Simulation summary

Q: What does r²SCAN give for Nb2WMo2 (Fmm2)?
A: The a is 3.201 Å, the b lattice parameter is 4.545 Å, the cell length c is 22.79 Å, the theoretical density is 11.25 g/cm^3, the mean nearest-neighbour distance is 2.736 Å and the mean Mo–neighbor distance (8 nearest neighbors) is 2.753 Å.

Task: estimate the r2SCAN+SOC result for a (0001)-oriented surface of C40 TaSi2 (P6_222) (6.6 Å film).
Answer: vacuum work function 4.23 eV
In the lab, TaSi2 (P6222) shows a work function of 4.71 eV (298 K).

Q: What does PBE+D4 give for a neutral vacancy on the As sublattice (VAs) (next to 2 Ga and 2 In) in InGa2As3 (Cm) (30-atom cell, from the pure elements) (remark: doubtful: it includes the strain energy of another functional's geometry)?
A: The E_form is 2.01 eV.

Task: estimate the r2SCAN+rVV10 result for a sheet of Ga3SeS2 (C2/m) (2 layers).
Answer: electron affinity χ 3.82 eV